Computed values

compound & symmetry & case & method & result \\
\hline
Ti4AlN4 (titanium aluminum nitride) & I4/m, no. 87 & - & GGA-PBEsol & volume 10.1 Å³ per atom \\
Cs3K2AgSb2 (cesium potassium silver antimonide) & R-3m, no. 166 & -1.2% equibiaxial strain in (10-10) & AM05 & calculated smallest direct gap 1.295 eV \\